Q: What does HSE06 give for InB2N2Sb (P3m1)?
A: The computed bandgap is 0.00 eV.

Q: What does HSE06 give for rhombohedral KFeF6 (R-3, No. 148) (remark: doubtful: the result may have an error that comes from the set-up or the analysis)?
A: The strong-absorption edge at α = 10 × 10⁴ cm⁻¹ is 4.102 eV, the reflectivity at 589 nm is 7.367 %, the n(589 nm) is 1.745, the imaginary part of the refractive index at 589 nm is 0.000, the n(193 nm) is 1.722 and the imaginary part of the refractive index at 193 nm is 0.455.